* Al(NMe2)3 adsorbed on Ru(0001), with a full layer of H in fcc hollows, molecular adsorption, coverage 0.99 nm⁻²: r²SCAN+rVV10 (remark: a bond of the surface opens) total Bader charge summed over the adsorbate atoms, net of nuclear charge 0.46 e, work function change upon adsorption -0.96 eV